DFT results

[optB88-vdW] GaAlPSb in Pmm2, #25 (remark: without LO-TO splitting): ω_max(Γ) = 380 cm⁻¹
[rigid-ion Morse (force field)] Sr3ZrSn2O9 in Cmmm, #65, (010) in-plane biaxial strain of -1%: V/N = 14 Å³ per atom
[PET-OMat-S+D3(BJ) (machine-learned potential)] W2S3Se in Cm, #8: V/N = 18 Å³ per atom
[DFT-PBE] Be3HgS2Te2 in R3m: second-order elastic constant C13 = 32.94 GPa, second-order elastic constant C33 = 132.2 GPa, second-order elastic constant C44 = 28.93 GPa